bare TiN(100) surface, C atom (bonded to 2 H, N and C) of intact adsorbed HNEtMe, coverage 0.86 per nm² by r²SCAN+rVV10 → shortest C-H bond distance 1.09 Å, maximum bond distance r_max(C–H) 1.10 Å, d_C-N 1.48 Å, bonded C–C distance 1.52 Å, Δz above the uppermost heavy atom of the adsorbate-free surface 3.0 Å
YAl3N4 (Cm), Rh on Y's site, an ordered alloy by HSE06 → most positive stable charge state 2 e, lowest thermodynamically stable charge state -2 e
the gas-phase protolysis InCp + N2H4 → In(NH2NH) + CpH by ωB97M-V//ωB97X-D3(BJ) → reaction enthalpy ΔHr (298 K) 109.8 kJ mol⁻¹, Gibbs free energy of reaction at 100 °C and 1 bar 100.9 kJ mol⁻¹, Gibbs free energy of reaction at 200 °C and 1 bar 98.5 kJ mol⁻¹, Gibbs free energy of reaction at 300 °C and 1 bar 96.1 kJ mol⁻¹, Gibbs free energy of reaction at 400 °C and 1 bar 93.7 kJ mol⁻¹
an extra F atom in amorphous Ta50Si20N30, in one cell, at the most stable site, with nearby atoms Ta 2.14, Ta 2.17, Ta 2.20 Å away, without zero-point energy by r²SCAN (remark: not checked against measurements; the glass itself settled at a site, which makes this unsure; a most stable site has a host atom moved to another place, and a lower one may have been missed; a learned potential made the glass) → solution energy per atom at the most stable site relative to F2 gas -3.34 eV
rhombohedral LaAlO3 (R-3c), Ti on Al's site, net spin 0 μB at charge +1 and 1 μB at charge 0 by HSE06 → (+/0) donor level above the valence band 4.04 eV, (+/0) donor level below the conduction band 1.43 eV
reaction Al(CH3CH(CH2)CH3)3Cl* → Al(CH3CH(CH2)CH3)3* + Cl* on Al/Cu-terminated θ-CuAl2(101) by r²SCAN+rVV10//rev-vdW-DF2 (remark: this method puts whole depositions too far uphill) → reaction energy relative to isolated adsorbed species, without coadsorbate interactions -0.24 eV
amorphous indium-zinc oxide (1:3 In:Zn), O atom (bonded to 1 In and 3 Zn at 1.92 to 2.20 Å), defect-free, quenched sample 6 by HSE06 on r²SCAN geometries (remark: such values missed their lab check; a learned potential made the glass) → ¹⁷O quadrupole coupling constant (C_Q) 3.00 MHz
surface decomposition of CH3CH2CH2* to CH3CH2CH* + H* on the Si termination of Mo5Si3(110) by r²SCAN+rVV10//rev-vdW-DF2 (remark: the same calculation in rev-vdW-DF2 missed its lab check; the barrier may be too low, as DFT didn't follow the whole path) → activation energy from the adsorbed reactant 0.85 eV
2-atom Pd cluster on the Rh(111) surface, lowest form found, unreacted with the surface by RPBE (remark: the same calculation in r2SCAN+rVV10 missed its lab check) → binding energy per atom relative to isolated adatoms (positive = bound) 0.10 eV, E_(N−1) + E1 − EN (adsorbed clusters and isolated adatom) 0.20 eV, cohesive energy per atom of the adsorbed cluster, including its bonding to the surface, vs. free atoms (positive = bound) 2.79 eV
AlMo3 (#223), Ti_Mo center by PBEsol on r²SCAN geometries (remark: not checked against measurements) → heat of solution of titanium (references: bulk Ti and bulk Mo) -0.40 eV
gaseous SnCl(OH), name: chloro(hydroxo)tin by binary-encounter-Bethe (BEB) theory on G0W0 levels//ωB97X-D3(BJ) (remark: not checked against measurements) → Maxwellian electron-impact ionization rate coefficient at Te = 2 eV 2.6e-16 m³/s, Maxwellian electron-impact ionization rate coefficient at Te = 3 eV 2.2e-15 m³/s, Maxwellian electron-impact ionization rate coefficient at Te = 5 eV 1.4e-14 m³/s, Maxwellian electron-impact ionization rate coefficient at Te = 10 eV 7.1e-14 m³/s
otherwise H-terminated Ge(110), reaction GeCl3* + H* → GeCl2* + HCl(g) (elimination from an adsorbed fragment; the group's Cl leaves with the other site's H) at two bonded surface atoms (Ge-GeCl3 and Ge-H), 1.36 nm² cell by r²SCAN+rVV10 (remark: not checked against measurements) → ΔE_rxn (separated products) 2.16 eV, reaction energy to the adsorbed products, before desorption 1.88 eV, product desorption energy 0.27 eV
few-layer InSe (N = 3) with layer sequence AbbA–CaaC–AbbA, sites lettered from the bottom, anions in capitals by optB86b-vdW (remark: not checked against measurements; sensitive to the choice of valence shells) → interlayer binding energy per van der Waals gap 18.83 meV/Å²
Zr adatom on a free-standing 1H-MoTe2 monolayer with a V_Te2 column vacancy (top and bottom Te of the same column missing) by RPBE on r²SCAN+rVV10 geometries (remark: the same calculation in r2SCAN+rVV10 missed its lab check; at its deepest site the atom has taken the place of one Mo, which it pushed off) → Eb at the lowest-energy site, relative to the free atom (positive = bound) 5.35 eV, lowest-energy-site energy with respect to an adatom on the pristine monolayer -3.58 eV
amorphous In-Ga-Zn-O (In:Ga:Zn = 2:1:3), Zn atom (bonded to 4 O; 3.85 Å from the defect) at an O vacancy holding two H (charge 0; as two H on metals; the missing O was bonded to 4 In; nearest metals In at 2.2 Å, In at 2.3 Å, In at 2.4 Å, In at 2.8 Å and Zn at 3.0 Å) by r²SCAN (remark: such values missed their lab check; a learned potential made the glass) → ⁶⁷Zn NQCC (C_Q) -13.9 MHz, asymmetry parameter η of the electric field gradient tensor 0.45
Si (silicon), nearest-neighbor Bi_Si–Bi_Si pair, net spin 0 μB at charge +2 and 1 μB at charge +1 by r²SCAN (remark: one charge is never the lowest (negative U); the pair isn't bound at some charges; depends on the cell's size; such values missed their lab check) → PL band width W(0 K) for electron capture by the +2 state 0.04 eV, full width at half maximum of the emission band at 0 K for hole capture at charge +1 0.04 eV